Calculated properties

crystal, space group, system, functional, valence band maximum below the vacuum level [eV]
InAlAsSb, R3m, "(11-20) surface, 6.4 Å film", DFT-LDA, 5.13